DFT results

At the r²SCAN+rVV10 level, TaOBr₃ (C2/m) shows an energy of formation of -1.65 eV/atom. According to r2SCAN meta-GGA, Lu₄Te₅ (I4/m) has an energy of formation of -1.45 eV/atom. According to r2SCAN meta-GGA, NdPt3Be2 (P6/mmm) has an energy of formation of -1.03 eV/atom. According to revTPSS, Na₂TeO₄ (Pbcn) has an energy of formation of -1.45 eV/atom. Measurements on Na2TeO4 (phase not stated) find a formation enthalpy of -1270.7 kJ/mol (298 K). At the r2SCAN meta-GGA level, Sc₂LaO₄ (Cmcm) shows an energy of formation of -3.60 eV/atom. At the r2SCAN meta-GGA level, Cr₄C₃ (C2/m) shows an energy of formation of 0.04 eV/atom. According to r2SCAN meta-GGA, Sn₂Ca₃O₇ (Cmc2₁) has an energy of formation of -2.61 eV/atom. According to r2SCAN meta-GGA, U₂KRbO₆ (Fm3̄m) has an energy of formation of -3.19 eV/atom. According to r2SCAN meta-GGA, Hf₃Si₄AsTe (Amm2) has an energy of formation of -0.70 eV/atom. According to r2SCAN meta-GGA, ZnBa₃O₄ (R3̄c) has an energy of formation of -2.50 eV/atom. According to r2SCAN meta-GGA, Al₁₅TaZr₆Sc₁₈C₃₂ (Cm) has an energy of formation of -0.64 eV/atom. At the r2SCAN meta-GGA level, Zn₄Pt₄NiMg (P2₁/m) shows an energy of formation of -0.60 eV/atom. At the DFT (PBEsol) level, Pd₅La (P6/mmm) shows an energy of formation of -0.55 eV/atom. According to r2SCAN meta-GGA, NdSm2Ta3O12 (P2/c) has an energy of formation of -3.53 eV/atom. According to HSE06 hybrid DFT, SrHPO₄ (P2₁2₁2₁) has an energy of formation of -2.49 eV/atom. Experimentally, SrHPO4 (phase not stated) has a formation enthalpy of -1821.7 kJ/mol (298 K). According to r2SCAN meta-GGA, InNi₄Zr (F4̄3m) has an energy of formation of -0.38 eV/atom. According to r2SCAN meta-GGA, Cu₂BiSr₂Ba₂RbO₈ (P1̄) has an energy of formation of -2.02 eV/atom. At the DFT (PBEsol) level, Ni₉As₈ (Fm3̄m) shows an energy of formation of -0.24 eV/atom. At the r²SCAN+rVV10 level, Ca₂Cs₃F₇ (I4/mmm) shows an energy of formation of -3.65 eV/atom. According to r2SCAN meta-GGA, HfMgGd₂O₆ (P2₁/c) has an energy of formation of -3.60 eV/atom. At the r2SCAN meta-GGA level, Sr2NdTaO6 (P21/c) shows an energy of formation of -3.37 eV/atom. According to r2SCAN meta-GGA, ZrHfO₄ (P2₁/c) has an energy of formation of -3.76 eV/atom. According to r²SCAN+rVV10, BeNiF6 (R-3) has an energy of formation of -2.28 eV/atom. At the HSE06 hybrid DFT level, NaBa₅GeBiO₂ (Pnnm) shows an energy of formation of -1.46 eV/atom.